At the HSE06 on r²SCAN+rVV10 geometries level, a bilayer of GaSe-type GaInSe2 (Se-In-Ga-Se from the bottom) on ZrSe2 in AbC BccB stacking (atomic planes listed from the bottom, A/B/C for anions, layers strained to share one in-plane unit cell) (remark: not checked against measurements) shows a valence band maximum relative to the vacuum above (at Γ) of -6.009 eV, a share of the valence band maximum on layer 1 from the bottom of 97 %, a share of the valence band maximum on layer 2 from the bottom of 3 %, a conduction band minimum relative to the vacuum above (at M) of -4.688 eV, a share of the conduction band minimum on layer 1 from the bottom of 99 % and a share of the conduction band minimum on layer 2 from the bottom of 1 %.

At the HSE06-D3(BJ)//r²SCAN+rVV10 with a CCSD(T) cluster correction level, the reaction O-AlMe(OiPr)* + N2H4 → O-Al(OiPr)(NHNH2)* + CH4 (co-reactant's ligand exchange; following O-H* + AlMe2(OiPr) → O-AlMe(OiPr)* + CH4; the grafted Al is bonded to one O and one OH of the surface) on SiO2(101) (α-cristobalite, 4.9 single silanols/nm²) (1.63 nm² surface cell) (remark: not checked against measurements; includes a rearrangement of the surface) shows an adsorption energy before reaction (negative if bound) of -0.94 eV.

According to HSE06 + transition-state theory with a kT/h prefactor, a Ga dangling bond back-bonded to three N atoms near the HfO2/GaN(0001) interface (0.7 Å into the GaN from interface 1, the Ga face, (0001), of GaN against HfO2, total charge 0, reaction: Ga• + HF → Ga-F + H) (remark: one path at one site in one model; the released atom ends up bonded, not free; not checked against measurements) has a log10 of the zero-point-corrected forward rate per second (at 125 °C) of 4.8 and a log10 of the zero-point-corrected forward rate per second (at 400 °C) of 8.4.

According to LAK with a full core hole on r²SCAN geometries, the mean spectrum of 8 random O atoms in amorphous indium gallium oxide with an atomic In:Ga ratio of 1:2 (quenched, defect-free, sample ID 1, 1 eV broadening applied, energy calibrant: measured ZnO peak) (remark: such values missed their lab check; a learned potential made the glass) has an onset of the O K-edge absorption (where the cross-section reaches 0.25 Mb) of 532.34 eV, a centroid of the O K-edge absorption (over 528 to 548 eV) of 538.55 eV and a peak energy of the O K-edge absorption (the only peak) of 534.0 eV.